Computed values

According to GW (G0W0 from PBE), ordered InP₀.₅As₀.₅ in No. 115 has a calculated lowest direct bandgap of 0.783 eV. At the r²SCAN level, cubic spinel ZnIn₂O₄ shows a calculated lowest direct bandgap of 1.936 eV. According to GLLB-SC, BeZnS₂ in No. 156 has a calculated lowest direct bandgap of 5.097 eV. At the HSE06@PBE level, Ag2CO3 in P21/m (+3% biaxial strain in the (100) plane) shows a calculated lowest direct bandgap of 2.533 eV. At the LDA level, Zn8S5Se3 in P3m1 shows a calculated lowest direct bandgap of 1.241 eV. At the HSE06@PBE level, Sr3ZnPtO6 in R-3c shows a calculated lowest direct bandgap of 4.170 eV. According to PBEsol, Ti3SiO8 in Cmmm (+1.2% shear strain between [010] and [100]) has a calculated lowest direct bandgap of 1.535 eV. According to r2SCANh, ordered BaZr₀.₅Ti₀.₅O₃ in No. 123 has a calculated lowest direct bandgap of 3.169 eV. According to GW (G0W0 from PBE), cubic CaTiO3 in Pm-3m (-1% biaxial strain in the (001) plane) has a calculated lowest direct bandgap of 3.799 eV. Measurements on unstrained CaTiO3 (orthorhombic perovskite, Pnma) find a smallest direct gap of 3.5 eV (Gamma-Gamma, approximate). According to SCAN, CdSc₂S₄ in No. 82 (same cell size and shape as CdAl₂S₄) has a calculated lowest direct bandgap of 2.833 eV. Measurements on unstrained CdSc2S4 (spinel, Fd-3m) find an optical gap of 2.3 eV (optical absorption). At the vdW-DF-cx level, Zn₄ZrGeSi₂N₈ in No. 1 shows a calculated lowest direct bandgap of 2.928 eV. According to PBE0, 2H-WTe₂ has a calculated lowest direct bandgap of 2.177 eV.